DFT results

MnCoTe$_{2}$ (P$\bar{4}$m2, no. 115), atomically thin sheet, 1-layer / r2SCAN+rVV10 (remark: doubtful) / WF 4.8 eV
Pd$_{7}$Te (Fm$\bar{3}$m, no. 225), neutral palladium on the tellurium site (Pd$_{\mathrm{Te}}$), 32 atoms/cell / SCAN / average DOS within approximately ±0.4 eV of the Fermi level 1.347 states/eV per atom
Ba$_{3}$Au$_{2}$In$_{7}$ (R$\bar{3}$m, no. 166) / DFT (PBEsol) / average DOS within approximately ±0.4 eV of the Fermi level 0.491 states/eV per atom / polycrystalline shear modulus in the Voigt-Reuss-Hill approximation 26.07 GPa / Young's modulus E in the Hill approximation 66.19 GPa / C$_{11}$ 77.80 GPa / C$_{12}$ 24.93 GPa / C$_{13}$ 36.35 GPa
Zr$_{4}$InGeN$_{2}$ (P$\bar{6}$m2, no. 187), neutral indium vacancy defect (Vac$_{\mathrm{In}}$), 32 atoms/cell / r2SCAN meta-GGA / average outward breathing displacement of the defect's nearest neighbours -0.013 Å / largest host-atom relaxation distance 0.081 Å
Ca$_{2}$MgRh$_{3}$ (P6$_{3}$/mmc, no. 194), (10$\bar{1}$0) slab, 14.2 Å thick layer / r2SCAN meta-GGA / average DOS within approximately ±0.2 eV of the Fermi level 0.769 states/eV per atom
Cs3VO2S2 (Imm2), (100) surface, 6.5 Å film / HISS / calculated bandgap energy 3.9 eV
InAu$_{2}$Sb (P4/mmm, no. 123), germanium at the antimony position (Ge$_{\mathrm{Sb}}$), substituted fraction x = 1/8 / HSE12s / average DOS within approximately ±0.4 eV of the Fermi level 0.372 states/eV per atom
SnGe2 (I41/amd), (001) surface, 4.5 Å film, hydrogen-capped / DFT (PBEsol) / electron affinity 3.1 eV
CsCaInBr$_{6}$ (P312, no. 149), rubidium at the cesium position (Rb$_{\mathrm{Cs}}$), substituted fraction x = 1/6 / r2SCAN+SOC / ΔE$_{sub}$ 0.2 eV
Ti2In5, (100) film, about 10 Å thick / r2SCAN meta-GGA (remark: doubtful: the cells may be in different spin or electronic states, so their differences needn't come from the stated change) / WF 3.9 eV
manganese antimony telluride (P$\bar{1}$, no. 2) / HSE06 hybrid DFT (remark: not the ground state) / calculated largest spacing between adjacent energy levels near the Fermi level 0.753 eV / calculated E$_{gap}$ (HOMO-LUMO) 0.753 eV / largest atomic spin magnetic moment 4.407 μB
Zr$_{2}$Sn$_{3}$S$_{7}$Se$_{3}$ (Cm, no. 8) / r2SCAN+D3(BJ) / conduction-band effective mass 0.85 mₑ